GGA-PBEsol run on BaIr [R-3m], at 8 GPa finished: density of states within about 0.2 eV of the Fermi level = 0.787 states/eV per atom, mean Fermi velocity = 2.898 10⁵ m/s, largest spin moment on one atom = 0.000 μB